{"formula": "orthorhombic Sc2Au intermetallic", "sg": "Pnma", "xc": "r2SCAN meta-GGA", "theoretical density [g cm⁻³]": 7.47, "cohesive energy [eV atom⁻¹]": 4.54, "total DOS at the Fermi energy [per eV per atom]": 0.57}
{"formula": "rhombohedral C11H9O10", "sg": "R-3", "xc": "r2SCAN meta-GGA", "theoretical density [g cm⁻³]": 1.29, "formation energy with respect to competing phases [meV per atom]": 104, "cohesive energy [eV atom⁻¹]": 5.18}
{"formula": "rhombohedral cesium lanthanum selenide CsLaSe2", "sg": "R-3m", "xc": "r2SCAN+rVV10", "theoretical density [g cm⁻³]": 4.99, "formation energy with respect to competing phases [meV per atom]": -126, "cohesive energy [eV atom⁻¹]": 4.70}
{"formula": "monoclinic AcAsO3", "sg": "P2_1/m", "xc": "r2SCAN meta-GGA", "theoretical density [g cm⁻³]": 7.58, "cohesive energy [eV atom⁻¹]": 5.69}
{"formula": "tetragonal Pd11Tl5 intermetallic", "sg": "P4/mmm", "xc": "r2SCAN meta-GGA", "theoretical density [g cm⁻³]": 13.29, "cohesive energy [eV atom⁻¹]": 3.66, "total DOS at the Fermi energy [per eV per atom]": 0.469}
{"formula": "rhombohedral calcium niobium nitride CaNbN2", "sg": "R-3m", "xc": "DFT (PBE)", "theoretical density [g cm⁻³]": 5.48, "formation energy with respect to competing phases [meV per atom]": 7, "cohesive energy [eV atom⁻¹]": 6.03, "total DOS at the Fermi energy [per eV per atom]": 0.42}
{"formula": "tetragonal actinium cobalt arsenide AcCo2As2", "sg": "I4/mmm", "xc": "r2SCAN meta-GGA", "theoretical density [g cm⁻³]": 8.86, "formation energy with respect to competing phases [meV per atom]": 92, "cohesive energy [eV atom⁻¹]": 4.45, "total DOS at the Fermi energy [per eV per atom]": 0.68}
{"formula": "PbSiO4", "sg": "I41/amd", "xc": "r2SCAN+rVV10", "theoretical density [g cm⁻³]": 7.20, "formation energy with respect to competing phases [meV per atom]": 116, "cohesive energy [eV atom⁻¹]": 5.15}
{"formula": "Ni5Sb2", "sg": "C2/m", "xc": "r2SCAN meta-GGA", "theoretical density [g cm⁻³]": 9.58, "formation energy with respect to competing phases [meV per atom]": 21, "cohesive energy [eV atom⁻¹]": 4.18, "total DOS at the Fermi energy [per eV per atom]": 0.73}
{"formula": "orthorhombic cesium nickel germanide CsNiGe", "sg": "Pnma", "xc": "r2SCAN meta-GGA", "theoretical density [g cm⁻³]": 4.56, "cohesive energy [eV atom⁻¹]": 3.20, "total DOS at the Fermi energy [per eV per atom]": 0.247}
{"formula": "ZrWTc2", "sg": "Fm-3m", "xc": "r2SCAN+rVV10", "theoretical density [g cm⁻³]": 12.20, "formation energy with respect to competing phases [meV per atom]": -49, "cohesive energy [eV atom⁻¹]": 7.23, "total DOS at the Fermi energy [per eV per atom]": 0.28}
{"formula": "Ca3GeO5", "sg": "Pmn21", "observed": "Ca3GeO5 (triclinic, P-1): density 3.55 g/cm³", "xc": "r2SCAN meta-GGA", "theoretical density [g cm⁻³]": 3.49, "cohesive energy [eV atom⁻¹]": 5.56}
{"formula": "monoclinic Cd2P2O7", "sg": "C2/m", "observed": "Cd2P2O7 (P-1): density 4.965 g/cm³", "xc": "r2SCAN+rVV10", "theoretical density [g cm⁻³]": 4.88, "cohesive energy [eV atom⁻¹]": 4.86}
{"formula": "monoclinic sodium lead mercury chloride Na2PbHg3Cl12", "sg": "C2/m", "xc": "HSE06+D3", "theoretical density [g cm⁻³]": 4.45}
{"formula": "monoclinic LaGeAs", "sg": "P2_1/m", "case": "spin polarization neglected", "xc": "r2SCAN meta-GGA", "theoretical density [g cm⁻³]": 6.21, "cohesive energy [eV atom⁻¹]": 4.63, "total DOS at the Fermi energy [per eV per atom]": 0.13}
{"formula": "rhombohedral Cs2Pd3Hg5 intermetallic", "sg": "R-3m", "case": "spin polarization neglected", "xc": "r2SCAN meta-GGA", "theoretical density [g cm⁻³]": 9.02, "cohesive energy [eV atom⁻¹]": 1.88, "total DOS at the Fermi energy [per eV per atom]": 0.23}
{"formula": "orthorhombic barium copper selenide Ba2Cu7Se6", "sg": "Amm2", "xc": "r2SCAN meta-GGA", "theoretical density [g cm⁻³]": 6.35, "formation energy with respect to competing phases [meV per atom]": 16, "cohesive energy [eV atom⁻¹]": 3.85, "total DOS at the Fermi energy [per eV per atom]": 0.32}
{"formula": "RaAl2Ge2", "sg": "P4/nmm", "xc": "r2SCAN meta-GGA", "theoretical density [g cm⁻³]": 5.89, "formation energy with respect to competing phases [meV per atom]": 146, "cohesive energy [eV atom⁻¹]": 3.57, "total DOS at the Fermi energy [per eV per atom]": 0.34}
{"formula": "LuSF", "sg": "P4/nmm", "observed": "LuSF (hexagonal β, P63/mmc): density 6.73 g/cm³ (X-ray density)", "xc": "r2SCAN meta-GGA", "theoretical density [g cm⁻³]": 8.17, "formation energy with respect to competing phases [meV per atom]": 23, "cohesive energy [eV atom⁻¹]": 5.94}
{"formula": "cubic LaAu intermetallic", "sg": "Pm-3m", "xc": "DFT (PBE)", "theoretical density [g cm⁻³]": 10.27, "formation energy with respect to competing phases [meV per atom]": 49, "cohesive energy [eV atom⁻¹]": 4.42, "total DOS at the Fermi energy [per eV per atom]": 0.90}
{"formula": "Na2SnO3", "sg": "C2/m", "xc": "r2SCAN+rVV10", "theoretical density [g cm⁻³]": 4.97, "formation energy with respect to competing phases [meV per atom]": -118, "cohesive energy [eV atom⁻¹]": 4.36}
{"formula": "rhombohedral lithium bismuth oxide Li3BiO3", "sg": "R-3", "xc": "r2SCAN meta-GGA", "theoretical density [g cm⁻³]": 4.97, "cohesive energy [eV atom⁻¹]": 3.88}
{"formula": "tetragonal barium silicide BaSi", "sg": "I4_1/amd", "observed": "BaSi (Cmcm): density 4.433 g/cm³ (X-ray)", "xc": "DFT (PBE)", "theoretical density [g cm⁻³]": 4.28, "formation energy with respect to competing phases [meV per atom]": 78, "cohesive energy [eV atom⁻¹]": 3.59, "total DOS at the Fermi energy [per eV per atom]": 0.32}
{"formula": "monoclinic chromium chloride CrCl2", "sg": "P2_1/c", "observed": "CrCl2 (Pnnm): density 2.88 g/cm³ (298 K), cohesive energy 3.58 eV per atom (heats of formation)", "xc": "r2SCAN+rVV10", "theoretical density [g cm⁻³]": 3.07, "formation energy with respect to competing phases [meV per atom]": 14, "cohesive energy [eV atom⁻¹]": 3.56}